{"compound": "antiperovskite Mn3CuN", "method": "r2SCAN", "ρ [g/cm3]": 6.60, "energy relative to competing phases [meV atom⁻¹]": 25, "atomization energy per atom [eV/atom]": 3.99, "Fermi-level density of states [per eV per atom]": 0.29}
{"compound": "tetragonal ScAsTe", "space_group": "P4/nmm", "method": "r2SCAN+rVV10", "ρ [g/cm3]": 6.21, "energy relative to competing phases [meV atom⁻¹]": 40, "atomization energy per atom [eV/atom]": 4.36, "Fermi-level density of states [per eV per atom]": 0.31}
{"compound": "orthorhombic DyPtAl", "space_group": "Pnma", "method": "r2SCAN", "ρ [g/cm3]": 10.94, "energy relative to competing phases [meV atom⁻¹]": -71, "Fermi-level density of states [per eV per atom]": 0.44}
{"compound": "CeYbSe3", "space_group": "Cmcm", "method": "r2SCAN+rVV10", "ρ [g/cm3]": 6.99, "energy relative to competing phases [meV atom⁻¹]": 11, "atomization energy per atom [eV/atom]": 5.02, "Fermi-level density of states [per eV per atom]": 1.57}
{"compound": "orthorhombic Y2CuGe", "space_group": "Amm2", "method": "r2SCAN", "ρ [g/cm3]": 5.77, "energy relative to competing phases [meV atom⁻¹]": 37, "atomization energy per atom [eV/atom]": 4.66, "Fermi-level density of states [per eV per atom]": 0.50}
{"compound": "orthorhombic SrTiSi2O7", "space_group": "Cmcm", "method": "r2SCAN+rVV10", "ρ [g/cm3]": 3.73, "energy relative to competing phases [meV atom⁻¹]": 13, "atomization energy per atom [eV/atom]": 6.58}
{"compound": "hexagonal TiMnAs", "space_group": "P-62m", "method": "r2SCAN+rVV10", "ρ [g/cm3]": 6.78, "energy relative to competing phases [meV atom⁻¹]": 25, "atomization energy per atom [eV/atom]": 4.58, "Fermi-level density of states [per eV per atom]": 0.52}
{"compound": "defect chalcopyrite HgAl2Te4", "method": "r2SCAN+rVV10", "ρ [g/cm3]": 5.65, "energy relative to competing phases [meV atom⁻¹]": -29, "atomization energy per atom [eV/atom]": 3.06, "experiment": "density = 5.81 g/cm³ (defect chalcopyrite, structure assignment marked uncertain)"}
{"compound": "orthorhombic V3Sn", "space_group": "Cmcm", "method": "r2SCAN", "ρ [g/cm3]": 7.27, "energy relative to competing phases [meV atom⁻¹]": 13, "atomization energy per atom [eV/atom]": 4.40, "Fermi-level density of states [per eV per atom]": 0.77}
{"compound": "rhombohedral Bi4SeS5", "space_group": "R-3m", "method": "r2SCAN+rVV10", "ρ [g/cm3]": 6.70, "energy relative to competing phases [meV atom⁻¹]": 38, "atomization energy per atom [eV/atom]": 3.24}
{"compound": "tetragonal MgNi2O4", "space_group": "I4_1/amd", "method": "r2SCAN", "ρ [g/cm3]": 4.93, "energy relative to competing phases [meV atom⁻¹]": 29, "atomization energy per atom [eV/atom]": 4.81, "Fermi-level density of states [per eV per atom]": 0.03}
{"compound": "orthorhombic SrCr10O15", "space_group": "Cmce", "method": "r2SCAN+U", "ρ [g/cm3]": 5.16, "energy relative to competing phases [meV atom⁻¹]": 65}
{"compound": "triclinic Ca2Mg(PO4)2·2H2O", "space_group": "P-1", "method": "r2SCAN", "ρ [g/cm3]": 2.97, "energy relative to competing phases [meV atom⁻¹]": -8, "atomization energy per atom [eV/atom]": 5.09, "experiment": "density = 2.99 g/cm³ (collinsite, single crystal, measured specific gravity, may contain some Fe)"}
{"compound": "trigonal LaPtI", "space_group": "P-3m1", "system": "no spin", "method": "r2SCAN", "ρ [g/cm3]": 7.55, "atomization energy per atom [eV/atom]": 5.11}
{"compound": "monoclinic W10O29", "space_group": "P2/m", "method": "r2SCAN", "ρ [g/cm3]": 7.10, "energy relative to competing phases [meV atom⁻¹]": 4, "atomization energy per atom [eV/atom]": 6.46, "Fermi-level density of states [per eV per atom]": 0.10, "experiment": "density = 7.16 g/cm³ (β, theoretical (X-ray) density)"}
{"compound": "tetragonal LiGaPo2", "space_group": "I-42d", "method": "r2SCAN", "ρ [g/cm3]": 6.20, "energy relative to competing phases [meV atom⁻¹]": 5, "atomization energy per atom [eV/atom]": 2.71}
{"compound": "NaAlTe2", "space_group": "I-42d", "method": "r2SCAN+rVV10", "ρ [g/cm3]": 3.84, "energy relative to competing phases [meV atom⁻¹]": 8, "atomization energy per atom [eV/atom]": 3.27}
{"compound": "monoclinic Si31O60(AsO4)", "space_group": "C2", "method": "r2SCAN", "ρ [g/cm3]": 2.37, "energy relative to competing phases [meV atom⁻¹]": 25, "atomization energy per atom [eV/atom]": 6.37}
{"compound": "rhombohedral CsUBr6", "space_group": "R-3", "method": "r2SCAN+rVV10", "ρ [g/cm3]": 4.97, "energy relative to competing phases [meV atom⁻¹]": -55, "atomization energy per atom [eV/atom]": 3.62}
{"compound": "Li7Mn16O32", "space_group": "P1", "method": "r2SCAN+U", "ρ [g/cm3]": 4.26, "energy relative to competing phases [meV atom⁻¹]": 21}
{"compound": "triclinic Zn16Hf15VO48", "space_group": "P1", "method": "r2SCAN", "ρ [g/cm3]": 8.13, "energy relative to competing phases [meV atom⁻¹]": 74, "atomization energy per atom [eV/atom]": 6.07}
{"compound": "rhombohedral TlSbTe2", "space_group": "R-3m", "method": "r2SCAN+rVV10", "ρ [g/cm3]": 7.25, "energy relative to competing phases [meV atom⁻¹]": -24, "atomization energy per atom [eV/atom]": 2.78, "experiment": "density = 7.34 g/cm³ (X-ray density)"}
{"compound": "HfZrN", "space_group": "Pmn21", "method": "r2SCAN", "ρ [g/cm3]": 9.99, "energy relative to competing phases [meV atom⁻¹]": 3, "atomization energy per atom [eV/atom]": 6.98, "Fermi-level density of states [per eV per atom]": 0.42}
{"compound": "monoclinic Ti3Pd7", "space_group": "C2/m", "method": "r2SCAN", "ρ [g/cm3]": 9.89, "energy relative to competing phases [meV atom⁻¹]": 27, "atomization energy per atom [eV/atom]": 4.90, "Fermi-level density of states [per eV per atom]": 0.56}
{"compound": "Hg15Cd16OsO16Se16", "space_group": "P1", "method": "r2SCAN", "ρ [g/cm3]": 7.88, "energy relative to competing phases [meV atom⁻¹]": 164, "atomization energy per atom [eV/atom]": 2.45, "Fermi-level density of states [per eV per atom]": 0.05}
{"compound": "InNb6Te8", "space_group": "P-6", "method": "r2SCAN", "ρ [g/cm3]": 7.56, "energy relative to competing phases [meV atom⁻¹]": 23, "atomization energy per atom [eV/atom]": 4.45, "Fermi-level density of states [per eV per atom]": 0.34}
{"compound": "tetragonal BaPd2As2", "space_group": "I4/mmm", "method": "r2SCAN", "ρ [g/cm3]": 7.82, "energy relative to competing phases [meV atom⁻¹]": -15, "atomization energy per atom [eV/atom]": 4.05, "Fermi-level density of states [per eV per atom]": 0.40}
{"compound": "monoclinic Li3Mg2SbO6", "space_group": "C2/m", "method": "r2SCAN+rVV10", "ρ [g/cm3]": 4.24, "energy relative to competing phases [meV atom⁻¹]": 10, "atomization energy per atom [eV/atom]": 4.77}
{"compound": "rhombohedral SrMg(CO3)2", "space_group": "R-3c", "method": "r2SCAN", "ρ [g/cm3]": 3.36, "energy relative to competing phases [meV atom⁻¹]": 11, "atomization energy per atom [eV/atom]": 5.90}
{"compound": "tetragonal ZnGa2SnAs4", "space_group": "I-42m", "method": "r2SCAN+rVV10", "ρ [g/cm3]": 5.46, "energy relative to competing phases [meV atom⁻¹]": 6, "atomization energy per atom [eV/atom]": 3.27}
{"compound": "tetragonal Hg4Te3Se", "space_group": "P-4m2", "method": "r2SCAN+rVV10", "ρ [g/cm3]": 7.89, "energy relative to competing phases [meV atom⁻¹]": 13, "atomization energy per atom [eV/atom]": 1.82, "Fermi-level density of states [per eV per atom]": 0.01}
{"compound": "orthorhombic KGaGeSe4", "space_group": "Pnnm", "method": "r2SCAN+rVV10", "ρ [g/cm3]": 4.07, "energy relative to competing phases [meV atom⁻¹]": -5, "atomization energy per atom [eV/atom]": 3.49, "experiment": "KGaGeSe4 (monoclinic): density = 4.136 g/cm³ (from X-ray cell)"}